Calculated properties

We ran PBE+D3(BJ) on the (001) surface of AgAl5 in P2/m (6.9 Å film) (remark: doubtful: it includes the strain energy of another functional's geometry) and found that its surface energy is 1.24 J/m2.